Simulation summary

Ag₂PAsO₆ (P1̄)
functional: HISS
computed smallest valence-to-conduction band gap at the same k-point: 3.359 eV

SrPb₂SiCl₂ (Immm)
functional: DFT-LDA
volume: 28.8 A^3/atom

Ga₂Al₂N₃P (P3m1), uniaxial [11̄00] strain of +2.4%, laterally clamped
functional: DFT (PBEsol)
DOS near EF (about ±0.2 eV): 0.058 states/eV per atom
strain energy Es: 5.457 meV atom⁻¹
uniaxial tensile stress (negative in compression): 5.833 GPa

AgCu₄In (F4̄3m)
functional: r2SCAN meta-GGA
DOS near EF (about ±0.2 eV): 0.360 states/eV per atom
orientationally averaged unscreened plasma frequency: 7.097 eV
direction-averaged ρλ: 9.195 10⁻¹⁶ Ω m²

ScSnSbTe₄ (R3m)
functional: HSE06 hybrid DFT
computed E_gap: 0.60 eV

MgCu₂SiS₂Se₂ (Fmm2)
functional: mBJ
hole effective mass (harmonic mean over directions): 0.803 mₑ

calcite (CaCO₃), at 16 GPa
functional: HSE06 hybrid DFT
computed E_gap: 7.29 eV

Zr₄PtAg (P4/mmm)
functional: DFT-LDA
DOS near EF (about ±0.2 eV): 0.556 states/eV per atom